β-Si3N4 (10-10) surface without adsorbates, N atom (bonded to 2 C and Hf, and to Si of the surface; one of 2 alike) of intact adsorbed Hf(NMe2)4, coverage 0.76 per nm² by r²SCAN on r²SCAN+rVV10 geometries (remark: at best metastable, as a reacted form is lower; a bond of the surface opens) → ground-state Bader charge of N -1.53 e, Bader charge on core-ionised N, counting the hole's positive charge -1.33 e, adsorbate Bader electron gain in the core-hole state (overstates charge transfer) 0.17, full span of initial-state N 1s XPS shifts within the set of like atoms (highest − lowest) 0.08 eV
wurtzite aluminum nitride, Sc_Al-Li_Al pair, charge -2, atom: N with 2 Al at 1.80 Å, 1 Sc at 1.96 Å and 1 Li at 2.05 Å, 2.0 Å from the defect by r2SCAN meta-GGA → ground-state Bader charge of N -2.15 e, Δq_Bader(N) relative to the pristine bulk 0.25 e